First-principles data

Crystal	Symmetry	Case	Functional	Calculated minimum vertical band gap [eV]
Mg3ZnO4	C2/m	(100)-plane biaxial strain: +1.5%	HSEsol	5.212